Computed values

At the DFT-LDA level, In2AlAsSb2 (F222) ((001) biaxial strain, ε∥ = +3%, ε⊥ = 0) shows a density of electronic states g(E) within roughly 0.2 eV on either side of the Fermi level of 0.419 states/eV per atom.